Computed values

| crystal | space group | theory | average volume per atom [Å^3/atom] |
|---|---|---|---|
| Ag2SnSe2Te | Cmc21 | PBEsol | 29 |